{"formula": "Co", "sg": "P63/mmc", "case": "randomly placed interstitial B atoms, 12.0 per 100 lattice sites, begun with parallel moments", "xc": "LDA on PBEsol geometries", "remark": "from only two cells; many defects may have changed form on relaxing; a cell changed shape, which a film might not allow", "magnetic moment magnitude averaged over atoms [Bohr magnetons]": 1.20, "maximum absolute atomic magnetic moment [Bohr magnetons]": 1.60}
{"formula": "CoSi", "sg": "#198", "case": "randomly distributed C interstitials, concentration of 6.2 per 100 lattice sites, magnetic moments initialized parallel", "xc": "DFT-PBEsol", "remark": "the interstitials may not be on their most stable site; a cell changed shape, which a film might not allow; not fully relaxed", "magnetic moment magnitude averaged over atoms [Bohr magnetons]": 0.00, "maximum absolute atomic magnetic moment [Bohr magnetons]": 0.01}
{"formula": "a-Co35Ta65", "case": "melt-and-quench model, FM starting guess for the moments", "xc": "DFT-PBEsol", "remark": "a learned potential made the glass", "mean site moment size [Bohr magnetons]": 0.00, "maximum atomic magnetic moment magnitude [Bohr magnetons]": 0.03}